Computed values

When a Ga atom (neighbours O at 1.87, 1.87 and 1.89 Å; nearest metal In at 2.95 Å; 1.66 Å from the defect) with the most spin in its sphere at an O vacancy holding one H (charge 0; as H on metal; the missing O was bonded to 1 In and 2 Ga; nearest metals Ga at 1.7 Å, In at 1.9 Å, Ga at 2.3 Å, Ga at 3.3 Å and In at 3.4 Å) in amorphous In-Ga oxide (In:Ga = 1:5) is calculated with r2SCAN meta-GGA (remark: not checked against measurements; a learned potential made the glass; this method's Ga and In couplings were 30 to 70% too small in two measured radicals; the isotropic part lacks core polarization; this form is never the stable one in HSE06), the isotropic ⁶⁹Ga hyperfine coupling is 2956 MHz, the principal ⁶⁹Ga hyperfine value (smallest in size) is 2886 MHz, the principal ⁶⁹Ga hyperfine value (middle in size) is 2889 MHz and the principal ⁶⁹Ga hyperfine value (largest in size) is 3093 MHz.

When a Ga atom (neighbours O at 1.86, 1.86, 1.97 and 2.01 Å; nearest metal Ga at 2.66 Å; 1.8 Å from the defect) at an O vacancy with one H 3.0 Å away (charge 0; as H on metal; the missing O was bonded to 3 Ga; the metals nearest to the vacant site are Ga at 1.2 Å, Ga at 1.8 Å, Ga at 2.5 Å, Ga at 3.1 Å and Ga at 3.2 Å) in non-crystalline Ga₂O₃ is calculated with r2SCAN meta-GGA (remark: not checked against measurements; a learned potential made the glass; this method's Ga and In couplings were 30 to 70% too small in two measured radicals; the isotropic part lacks core polarization; this form is never the stable one in HSE06), the isotropic ⁶⁹Ga hyperfine coupling is 398 MHz, the principal ⁶⁹Ga hyperfine value (smallest in size) is 366 MHz, the principal ⁶⁹Ga hyperfine value (middle in size) is 373 MHz and the principal ⁶⁹Ga hyperfine value (largest in size) is 455 MHz.

We ran LAK on r2SCAN geometries on a Ga atom (neighbours O at 1.85, 1.88 and 1.89 Å; H at 1.60 Å; nearest metal In at 3.04 Å; 1.6 Å from the defect) at an O vacancy holding one H (charge 0; as H on metal; the missing O was bonded to 2 Ga and 1 Zn; nearest metals Ga at 1.8 Å, Ga at 1.9 Å, Zn at 2.1 Å, Zn at 3.5 Å and In at 3.7 Å) in non-crystalline In–Ga–Zn oxide with [In]:[Ga]:[Zn] = 1:4:1 (remark: not checked against measurements; a learned potential made the glass; it may ionize in a larger cell; the isotropic part lacks core polarization; this form is never the stable one in HSE06) and found that its isotropic ⁶⁹Ga hyperfine coupling is 1322 MHz, its principal ⁶⁹Ga hyperfine value (smallest in size) is 1290 MHz, its principal ⁶⁹Ga hyperfine value (middle in size) is 1291 MHz and its principal ⁶⁹Ga hyperfine value (largest in size) is 1385 MHz.

When a Ga atom (neighbours O at 1.86, 1.87 and 1.87 Å; nearest metal Ga at 2.75 Å; 1.97 Å from the defect) with the most spin in its sphere at an O vacancy holding one H (charge 0; as H on metal; the missing O was bonded to 3 Ga; nearest metals Ga at 1.7 Å, Ga at 2.0 Å, Ga at 2.0 Å, Zn at 3.5 Å and Ga at 3.5 Å) in a-Ga-Zn-O (cation ratio Ga:Zn = 2:1) is calculated with LAK on r2SCAN geometries (remark: not checked against measurements; a learned potential made the glass; the isotropic part lacks core polarization; this form is never the stable one in HSE06), the isotropic ⁶⁹Ga hyperfine coupling is 2318 MHz, the principal ⁶⁹Ga hyperfine value (smallest in size) is 2248 MHz, the principal ⁶⁹Ga hyperfine value (middle in size) is 2252 MHz and the principal ⁶⁹Ga hyperfine value (largest in size) is 2455 MHz.

When a Ga atom (neighbours O at 1.88, 1.92, 2.00, 2.01 and 2.03 Å; nearest metal Ga at 2.85 Å; 4.36 Å from the defect) at an O vacancy with two H 2.3 and 2.4 Å away (charge +1; as H2; the missing O was bonded to 3 Ga; the metals nearest to the vacant site are Ga at 1.7 Å, Ga at 2.6 Å, Ga at 2.8 Å, Ga at 2.9 Å and Ga at 3.4 Å) in a-Ga-Zn-O (cation ratio Ga:Zn = 5:1) is calculated with r2SCAN meta-GGA (remark: not checked against measurements; a learned potential made the glass; this method's Ga and In couplings were 30 to 70% too small in two measured radicals; the isotropic part lacks core polarization; this form is never the stable one in HSE06), the isotropic ⁶⁹Ga hyperfine coupling is 81.8 MHz, the principal ⁶⁹Ga hyperfine value (smallest in size) is 79.3 MHz, the principal ⁶⁹Ga hyperfine value (middle in size) is 79.4 MHz and the principal ⁶⁹Ga hyperfine value (largest in size) is 86.7 MHz.

We ran r2SCAN meta-GGA on a Ga atom (neighbours O at 1.80, 1.86 and 1.87 Å; nearest metal Zn at 2.66 Å; 2.66 Å from the defect) with the most spin in its sphere at an O vacancy holding one H (charge 0; as H on metal; the missing O was bonded to 2 In and 2 Zn; nearest metals In at 2.0 Å, Zn at 2.2 Å, Zn at 2.2 Å, In at 2.2 Å and Ga at 2.7 Å) in low-density amorphous InGaZnO₄ (5.24 g/cm³) (remark: not checked against measurements; a learned potential made the glass; it may ionize in a larger cell; this method's Ga and In couplings were 30 to 70% too small in two measured radicals; the isotropic part lacks core polarization; this form is never the stable one in HSE06) and found that its isotropic ⁶⁹Ga hyperfine coupling is 1487 MHz, its principal ⁶⁹Ga hyperfine value (smallest in size) is 1421 MHz, its principal ⁶⁹Ga hyperfine value (middle in size) is 1427 MHz and its principal ⁶⁹Ga hyperfine value (largest in size) is 1614 MHz.

We ran LAK on r2SCAN geometries on a Ga atom (neighbours O at 1.83, 1.86, 1.87 and 1.90 Å; nearest metal In at 3.12 Å; 5.82 Å from the defect) at an O vacancy holding one H (charge 0; as H on metal; the missing O was bonded to 1 In and 2 Ga; nearest metals Ga at 1.8 Å, In at 2.1 Å, Ga at 2.8 Å, In at 3.5 Å and Ga at 3.7 Å) in a-In-Ga-O (cation ratio In:Ga = 1:1) (remark: not checked against measurements; a learned potential made the glass; it may ionize in a larger cell; the isotropic part lacks core polarization; this form is never the stable one in HSE06) and found that its isotropic ⁶⁹Ga hyperfine coupling is 104 MHz, its principal ⁶⁹Ga hyperfine value (smallest in size) is 102 MHz, its principal ⁶⁹Ga hyperfine value (middle in size) is 102 MHz and its principal ⁶⁹Ga hyperfine value (largest in size) is 109 MHz.

We ran LAK on r2SCAN geometries on a Ga atom (neighbours O at 1.83, 1.85, 1.93, 1.99 and 2.18 Å; nearest metal Zn at 2.94 Å; 4.87 Å from the defect) at an O vacancy holding one H (charge 0; as H on metal; the missing O was bonded to 3 Ga; nearest metals Ga at 1.9 Å, Ga at 2.0 Å, Ga at 2.4 Å, Zn at 2.9 Å and Zn at 3.4 Å) in a-Ga-Zn-O (cation ratio Ga:Zn = 1:1) (remark: not checked against measurements; a learned potential made the glass; it may ionize in a larger cell; the isotropic part lacks core polarization; this form is never the stable one in HSE06) and found that its isotropic ⁶⁹Ga hyperfine coupling is 76.8 MHz, its principal ⁶⁹Ga hyperfine value (smallest in size) is 75.8 MHz, its principal ⁶⁹Ga hyperfine value (middle in size) is 76.1 MHz and its principal ⁶⁹Ga hyperfine value (largest in size) is 78.6 MHz.

When a Ga atom (neighbours O at 1.80, 1.83 and 1.84 Å; H at 1.74 Å; nearest metal Zn at 2.93 Å; 1.74 Å from the defect) at an O vacancy holding one H (charge 0; as H on metal; the missing O was bonded to 2 Ga and 2 Zn; nearest metals Zn at 2.0 Å, Zn at 2.1 Å, Ga at 2.1 Å, Ga at 2.3 Å and Zn at 3.1 Å) in non-crystalline In–Ga–Zn oxide with [In]:[Ga]:[Zn] = 1:3:6 is calculated with LAK on r2SCAN geometries (remark: not checked against measurements; a learned potential made the glass; the isotropic part lacks core polarization; this form is never the stable one in HSE06), the isotropic ⁶⁹Ga hyperfine coupling is 55.6 MHz, the principal ⁶⁹Ga hyperfine value (smallest in size) is 48.9 MHz, the principal ⁶⁹Ga hyperfine value (middle in size) is 49.2 MHz and the principal ⁶⁹Ga hyperfine value (largest in size) is 68.7 MHz.

We ran r2SCAN meta-GGA on a Ga atom (neighbours O at 1.82, 1.82 and 1.88 Å; H at 1.58 Å; nearest metal Zn at 3.07 Å; 1.58 Å from the defect) at an O vacancy holding one H (charge 0; as H on metal; the missing O was bonded to 2 Ga and 1 Zn; nearest metals Ga at 1.7 Å, Ga at 2.0 Å, Zn at 2.1 Å, Zn at 2.5 Å and Zn at 3.4 Å) in a-Ga-Zn-O (cation ratio Ga:Zn = 1:2) (remark: not checked against measurements; a learned potential made the glass; this method's Ga and In couplings were 30 to 70% too small in two measured radicals; the isotropic part lacks core polarization; this form is never the stable one in HSE06) and found that its isotropic ⁶⁹Ga hyperfine coupling is 294 MHz, its principal ⁶⁹Ga hyperfine value (smallest in size) is 279 MHz, its principal ⁶⁹Ga hyperfine value (middle in size) is 280 MHz and its principal ⁶⁹Ga hyperfine value (largest in size) is 325 MHz.

When a Ga atom (neighbours O at 1.79, 1.82 and 1.89 Å; nearest metal Zn at 3.14 Å; 2.32 Å from the defect) with the most spin in its sphere at an O vacancy holding one H (charge 0; as H on metal; the missing O was bonded to 1 Ga and 2 Zn; nearest metals Zn at 1.6 Å, Zn at 2.0 Å, Ga at 2.3 Å, In at 3.1 Å and Ga at 3.4 Å) in non-crystalline In–Ga–Zn oxide with [In]:[Ga]:[Zn] = 5:1:3 is calculated with LAK on r2SCAN geometries (remark: not checked against measurements; a learned potential made the glass; it may ionize in a larger cell; the isotropic part lacks core polarization; this form is never the stable one in HSE06), the isotropic ⁶⁹Ga hyperfine coupling is 1314 MHz, the principal ⁶⁹Ga hyperfine value (smallest in size) is 1255 MHz, the principal ⁶⁹Ga hyperfine value (middle in size) is 1259 MHz and the principal ⁶⁹Ga hyperfine value (largest in size) is 1428 MHz.